[r²SCAN with HSE06 band edges] ceria (CeO2), La(Ce) defect (remark: a further charge may be stable; this method missed its lab check): highest stable charge q = 1 e, lowest stable defect charge state = -1 e
[PBEsol on r²SCAN geometries] amorphous SiO2 with 1.4 free OH per nm², one impact of a neutral 50 eV Ar atom, incident at 30° from the normal, on a line that passes 1.65 Å from O 0.6 Å below the top and 1.90 Å from Si 1.2 Å below the top, slab at 0 K (remark: not checked against measurements; one trajectory, not a mean; a learned potential made the glass): energy of the relaxed post-impact slab and all outgoing species at rest, relative to the initial slab plus the isolated projectile = 4.58 eV
[ωB97M-V/SMD//B3LYP-D4] the aqueous cleavage of the Si-Si bond of Si(OH)3-Si(GeH3)3 (a cluster model of SiGe) by water, 3 further explicit waters, in pure water, direct path with no adduct (remark: this method missed its lab check; the change with temperature is unreliable): Gibbs free energy barrier at 80 °C (largest rise from the reactants or any preceding minimum) = 93.4 kJ mol⁻¹, log₁₀(k_TST/s⁻¹) per bond (pure H₂O, 80 °C) = -0.9, Gibbs free energy barrier at 160 °C (largest rise from the reactants or any preceding minimum) = 107.9 kJ mol⁻¹, log₁₀(k_TST/s⁻¹) per bond (pure H₂O, 160 °C) = -0.1
[r²SCAN] Cl on O's site in amorphous InGaZnO4 of low density (4.75 g/cm³), at an O site originally bonded to Zn at 1.95 Å, Zn at 2.00 Å, Zn at 2.05 Å, In at 2.06 Å (remark: a learned potential made the glass; not checked against measurements; one site in one model; includes a lasting rearrangement of the glass): Fermi level, counted upwards from the conduction band minimum, at which the ion takes two electrons and parts into a neutral O vacancy and a distant ion (charge +1) = 0.18 eV
[transition-state theory on RPBE//r²SCAN+rVV10] Si0.5Ge0.5(100)-(2×1), with one Cl on each dimer atom, etch step (*Si)2SiCl2 + HCl(g) → (*Si)SiCl3 + *SiH (HCl breaking the Si-Si back bond; once the site has reacted with 1 HCl), at the Si that starts bonded to Cl at 2.06, Cl at 2.07, Si at 2.36 and Si at 2.38 Å, whose 2.38 Å bond breaks, 1.22 nm² cell (remark: r2SCAN+rVV10 missed its lab check on barriers; includes the strain of a crowded layer; one random arrangement of the alloy; other bonds change too): log10 of the forward rate per vacant site (s⁻¹) from the gas at a reactant partial pressure of 1 Torr and 25 °C = -34.1, log10 of the forward rate per vacant site (s⁻¹) from the gas at a reactant partial pressure of 1 Torr and 250 °C = -18.5, log10 of the forward rate per vacant site (s⁻¹) from the gas at a reactant partial pressure of 1 Torr and 600 °C = -10.0
[HSE06 on r²SCAN geometries] amorphous InGaO_x (In/Ga = 1/2), Ga atom (bonded to 4 O; 3.84 Å from the defect) at an O vacancy holding two H (charge +2; as one H on metal and a hydroxyl; the missing O was bonded to 2 Ga; nearest metals Ga at 1.8 Å, Ga at 2.0 Å, Ga at 2.7 Å, In at 3.3 Å and In at 3.5 Å) (remark: such values missed their lab check; a learned potential made the glass): C_Q(⁷¹Ga) = 20.7 MHz
[r²SCAN] amorphous InZnO_x (In/Zn = 1/1), O atom (bonded to 4 In; 3.22 Å from the defect) at an O vacancy with one H 3.4 Å away (charge -1; as H on metal; the missing O was bonded to 3 In and 1 Zn; the metals nearest to the vacant site are Zn at 1.6 Å, In at 1.9 Å, In at 1.9 Å, In at 2.8 Å and In at 3.4 Å) (remark: such values missed their lab check; a learned potential made the glass; it may ionize in a larger cell; metals trap two of the electrons, and in HSE06 such forms are almost never as stable as charge +1): C_Q(¹⁷O) = 0.95 MHz, quadrupole asymmetry parameter η = 0.66
[r²SCAN+rVV10] restructured bare (010) surface of β-Ga2O3 following adsorption of 7.3 molecules of HBr per square nanometer, surface unit cell of 1.37 nm² (remark: a rebuilt layer, which a real surface needn't reach): average pre-modification Ga–O bond distance over the unbroken backbonds of lifted surface Ga coordinated to 3 added Br = 1.829 Å, final mean length of the Ga–O back bonds that survive modification, for surface Ga lifted and bonded to 3 added Br = 1.962 Å
[GGA-PBEsol] layered hexagonal GaN co-doped with 16.7 cat% Ca and 16.7 cat% Hf, held flat, Ga32Ca8Hf8N48 SQS supercell, one configuration, coherent with wurtzite (0001) at +2% biaxial strain (remark: not checked against measurements): energy difference from the wurtzite film, E − E_film(wurtzite) = 231.4 meV per formula unit
[r²SCAN+rVV10] Ge(100)(2×1) with two H atoms per dimer (one on each Ge), etch step (*Ge)2(*GeH)Ge(CH3) + H2O(g) → (*Ge)2Ge(CH3)(OH) + *GeH2 (H2O breaking the Ge-Ge dimer bond), 1.28 nm² supercell: ZPE correction to the activation energy from the adsorbed state = -0.01 eV, ZPE correction to the transition-state energy relative to the separated reactants = 0.04 eV, ΔZPE for reactant adsorption = 0.05 eV, ΔE_ZPE for forming the product from the separated reactants = -0.02 eV
[r²SCAN+rVV10] S vacancy with added H near the interface of h-BN on monolayer MoS2, defect depth 1.5 Å from interface 1, host monolayer MoS2 (remark: one site in one model; includes a wider rearrangement of the stack; not checked against measurements): energy released on binding a free H atom, with the defect in charge state -2 both before and after = 2.54 eV
[transition-state theory with Eckart tunneling on PBE0-D3(BJ)//ωB97X-D3(BJ)] reaction of SiHF2N(CH3)2 with HF to form SiF3N(CH3)2 and H2 in the gas phase (remark: the same calculation in ωB97M-V missed its lab check on rates): log10(k∞/cm³ molecule⁻¹ s⁻¹) at 100 °C = -27.8, log10(k∞/cm³ molecule⁻¹ s⁻¹) at 200 °C = -24.8, log10(k∞/cm³ molecule⁻¹ s⁻¹) at 300 °C = -22.9, log10(k∞/cm³ molecule⁻¹ s⁻¹) at 400 °C = -21.4